DFT results

r2SCAN predicts that YGe3 (Cmcm) has a ρ_calc of 6.15 g cm⁻³, an E_compound − E_competing phases of 41 meV/atom and a DOS at the Fermi level of 0.30 per eV per atom. r2SCAN gives Ti2Ge (P-62m) a ρ_calc of 5.74 g cm⁻³, an E_compound − E_competing phases of -4 meV/atom, an E_coh per atom of 5.09 eV atom⁻¹ and a DOS at the Fermi level of 0.54 per eV per atom.